Simulation summary

Compound & Case & Method & Remark & Quadrupole interaction constant eQV_zz/h for zirconium-91 [MHz] \\
\hline
monoclinic zirconium oxide & nitrogen atom occupying an oxygen lattice site complexed with interstitial hydrogen, charge +1, spin 1/2, on the O site with 3 Zr at a mean 2.09 Å, about C1 symmetry, nucleus: Zr with 6 O at 2.10 to 2.22 Å, 1 N at 2.22 Å and 1 H at 2.38 Å, 2.22 Å from the atom with the most spin & DD-PBE0 on HSE06 geometries & this charge is never the stable one; the sign means little, as η is near 1 & 15.0 \\